Calculated properties

the gas-phase oxidative addition Ni(PF3)3 + HCl → NiHCl(PF3)3 by r²SCAN-D4//ωB97X-D3(BJ) (remark: the same calculation in ωB97M-V missed its lab check on activation energies) -> activation enthalpy at 298 K (from separated reactants, singlet path) -23.4 kJ/mol